First-principles data

fluorinated m-ZrO2(-111), F areal density 18.0 × 10¹⁴ cm⁻², reaction Zr(N2H4)* + 4 F* → Zr vacancy + ZrF4(N2H4)(g) at a top Zr atom (originally bonded to 6 F; already out on the surface, 6.4 Å from its lattice site), 1.33 nm² cell of a rebuilt version of the surface | rev-vdW-DF2//r²SCAN+rVV10 (remark: not checked against measurements; a state may be metastable; includes a rearrangement of the surface; the surface has many rebuilt forms, and lower ones may exist; the surface is metastable, as it has a lower form) | energy cost of releasing the etch product from the surface into the gas phase 2.16 eV